Simulation summary

Formula & System & Method & Remark & Result \\
\hline
pristine Cu(111) & Sn atom (in ClSn; bonded to Cl, and to 3 Cu of the surface) of reacted SnCl4 (split into Cl2Sn (on Cu) and 2 × Cl (on Cu)), at a coverage of 1.14/nm² & PBEsol ΔSCF on r2SCAN+rVV10 geometries & not checked against measurements; other products may be lower & Sn 3d5/2 binding energy shift relative to Sn bonded to 4 Cl in gas-phase SnCl$_4$, with the work function of the adsorbate-free surface added -4.20 eV \\
fluorinated rutile-type SnO$_2$(110) with 4.7 F/nm² in on-top sites and 4.7 F/nm² in bridge sites & surface Sn atom (bonded to F and 5 O; 1.9 Å below the surface's top heavy atom; one of 6 alike) & r2SCAN ΔSCF on r2SCAN+rVV10 geometries & its lab check passed, but had no case like this & Sn 3d5/2 BE shift from the substrate signal -0.10 eV; initial-state Sn 3d5/2 chemical shift referenced to the substrate signal -0.41 eV; final-state contribution to the Sn 3d5/2 core-level shift relative to the substrate peak 0.31 eV \\
gaseous tin tetraiodide (SnI4) & Sn atom (bonded to 4 I), isolated-molecule calculation & PBEsol ΔSCF on r2SCAN+rVV10 geometries & - & core-level Sn 3d5/2 binding-energy shift (relative to Sn bonded to 4 C in gaseous SnMe4) 2.46 eV \\
Ru(0001), with a quarter layer of O in hcp hollows (2×2) & Sn atom (bonded to O of the surface) of reacted SnCl4 (split into Cl3Sn (on O and Ru) and Cl (on Ru)), coverage 0.99 per nm² & PBEsol ΔSCF on r2SCAN+rVV10 geometries & not checked against measurements; other products may be lower & Sn 3d5/2 binding energy shift relative to Sn bonded to 4 Cl in gas-phase SnCl$_4$, with the work function of the adsorbate-free surface added -3.00 eV \\
Si0.5Ge0.5(100)-(2×1), with one H on each dimer atom & Sn atom (in C6H18N3Sn; bonded to 3 N, and to Ge of the surface) of reacted Sn(NMe2)4 (split into C6H18N3Sn (on Ge) and C2H6N (on Si)), coverage 0.82 per nm² & PBEsol ΔSCF on r2SCAN+rVV10 geometries & not checked against measurements; one random arrangement of the alloy; other products may be lower & core-level Sn 3d5/2 binding-energy shift (relative to Sn bonded to 4 N in gaseous Sn(NMe2)4) -1.15 eV \\
clean NiAl(110) & Sn atom (in ClSn; bonded to Cl, and to Ni of the surface) of reacted SnCl4 (split into Cl3Sn (on Al and Ni) and Cl (on Al and Ni)), at a coverage of 1.08/nm² & RPBE ΔSCF on r2SCAN+rVV10 geometries & not checked against measurements; other products may be lower & Sn 3d5/2 binding energy shift relative to Sn bonded to 4 Cl in gas-phase SnCl$_4$, with the work function of the adsorbate-free surface added -4.45 eV \\
CH$_3$-functionalized a-SiO$_2$ with 4.1 Si-CH$_3$ sites per nm² & Sn atom (in a molecule with no bond to the surface; bonded to 4 N) of intact adsorbed Sn(NMe2)4, at a coverage of 0.69/nm² & PBEsol ΔSCF on r2SCAN+rVV10 geometries & not checked against measurements; one small patch, and a learned potential made the glass & core-level Sn 3d5/2 binding-energy shift (relative to Sn bonded to 4 N in gaseous Sn(NMe2)4) -0.62 eV \\
clean NiSi(010) slab (Miller indices referred to the Pnma cell with b shortest) & Sn atom (bonded to 4 Cl, and to Si of the surface) of intact adsorbed SnCl4, at a coverage of 0.89/nm² & PBEsol ΔSCF on r2SCAN+rVV10 geometries & not checked against measurements; the thin slab distorts; the surface is metastable, as it has a lower form; partly dissociated, with a bond stretched by over 18%; at best metastable, as a reacted form is lower & Sn 3d5/2 binding energy shift relative to Sn bonded to 4 Cl in gas-phase SnCl$_4$, with the work function of the adsorbate-free surface added -3.71 eV \\
pristine Rh(111) & Sn atom (in C6H18N3Sn; bonded to 3 N, and to Rh of the surface) of reacted Sn(NMe2)4 (split into C6H18N3Sn (on Rh) and C2H6N (on Rh)), at a coverage of 1.01/nm² & RPBE ΔSCF on r2SCAN+rVV10 geometries & not checked against measurements; other products may be lower & core-level Sn 3d5/2 binding-energy shift (relative to Sn bonded to 4 N in gaseous Sn(NMe2)4, after adding the adsorbate-free surface's work function) -0.79 eV \\
amorphous HfO$_2$ surface at a coverage of 6.7 OH per nm² & Sn atom (in C8H25N4Sn; bonded to 4 N, and to 2 O of the surface) of reacted Sn(NMe2)4 (turned into C8H25N4Sn (with H from the slab, on Hf and O)), at a coverage of 0.84/nm² & PBEsol ΔSCF on r2SCAN+rVV10 geometries & not checked against measurements; one small patch, and a learned potential made the glass; other products may be lower & core-level Sn 3d5/2 binding-energy shift (relative to Sn bonded to 4 N in gaseous Sn(NMe2)4) -0.47 eV \\
pristine Mo(110) & Sn atom (in C4H12N2Sn; bonded to 2 N, and to 4 Mo of the surface) of reacted Sn(NMe2)4 (split into C4H12N2Sn (on Mo) and 2 × C2H6N (on Mo)), at a coverage of 0.89/nm² & RPBE ΔSCF on r2SCAN+rVV10 geometries & not checked against measurements; other products may be lower & core-level Sn 3d5/2 binding-energy shift (relative to Sn bonded to 4 N in gaseous Sn(NMe2)4, after adding the adsorbate-free surface's work function) -1.73 eV \\
gaseous tin tetrachloride (SnCl4) & Sn atom (bonded to 4 Cl), isolated-molecule calculation & r2SCAN ΔSCF on r2SCAN+rVV10 geometries & - & core-level Sn 3d5/2 binding-energy shift (relative to Sn bonded to 4 C in gaseous SnMe4) 3.72 eV; initial-state part of the Sn 3d5/2 shift (relative to Sn bonded to 4 C in gaseous SnMe4) 3.60 eV; final-state (screening) part of the Sn 3d5/2 shift (relative to Sn bonded to 4 C in gaseous SnMe4) 0.12 eV \\